DFT results

SnMg2N (P63/mmc) was studied in DFT (r2SCAN), where its ΔHf equals -0.57 eV atom⁻¹.
FeIrP (F-43m) was studied in DFT (r2SCAN), where its bare intraband plasma frequency ħω_p equals 4.14 eV, its ħω of the lowest plasmon equals 22.37 eV, its negative of the ratio of the real to the imaginary part of the permittivity at 633 nm equals 0.15, its solar absorptivity of the opaque material equals 38 %, its luminous transmittance T_lum for a 10 nm thin film equals 19 % and its ⟨ε2^inter⟩ (800–2500 nm) equals 47.
Within DFT (r2SCAN), In3Au2Ti3 (P-62m) is found to have a magnetic polarization J of 0.055 T and a spin polarization of the density of states at the Fermi level of 12 %.
W3B (Cmcm) was studied in DFT (r2SCAN), where its K0 equals 333 GPa.